Calculated properties

1. ScSF [Pmmn]: DD-r2SCANH excess of the least direct gap over the band gap by DD-r2SCANH 0.72 eV
2. Na3LuF6 [R3]: DD-r2SCANH with spin-orbit coupling excess of the least direct gap over the band gap by DD-r2SCANH 0.00 eV
3. MgSiSb$_2$ [I$\bar{4}$2d, no. 122]: DD-r2SCANH with spin-orbit coupling excess of the least direct gap over the band gap by DD-r2SCANH 0.05 eV
4. Cd$_4$BeTe$_5$ (cadmium beryllium telluride) [I$\bar{4}$, no. 82]: DD-r2SCANH with spin-orbit coupling excess of the least direct gap over the band gap by DD-r2SCANH 0.00 eV
5. Cs$_2$SnAs$_2$Se$_9$ [P2$_1$, no. 4]: DD-r2SCANH with spin-orbit coupling excess of the least direct gap over the band gap by DD-r2SCANH 0.14 eV
6. ordered Mg$_{0.75}$Zn$_{0.25}$O [Pm$\bar{3}$m, no. 221]: DD-r2SCANH with spin-orbit coupling excess of the least direct gap over the band gap by DD-r2SCANH 1.07 eV
7. GeSeS [P21/c]: DD-r2SCANH with spin-orbit coupling excess of the least direct gap over the band gap by DD-r2SCANH 0.36 eV
8. ScAlO$_3$ perovskite [Pnma, no. 62]: DD-r2SCANH excess of the least direct gap over the band gap by DD-r2SCANH 0.17 eV
9. Cs$_3$GeSe$_3$ [C2/c, no. 15]: DD-r2SCANH with spin-orbit coupling excess of the least direct gap over the band gap by DD-r2SCANH 0.01 eV
10. wurtzite GaN [P6$_3$mc, no. 186]: DD-r2SCANH with spin-orbit coupling excess of the least direct gap over the band gap by DD-r2SCANH 0.00 eV
11. Mg$_2$Hg$_2$CdSe$_5$ (magnesium mercury cadmium selenide) [I$\bar{4}$m2, no. 119]: DD-r2SCANH with spin-orbit coupling excess of the least direct gap over the band gap by DD-r2SCANH 0.00 eV
12. Y6WO12 [R-3]: DD-r2SCANH with spin-orbit coupling excess of the least direct gap over the band gap by DD-r2SCANH 0.06 eV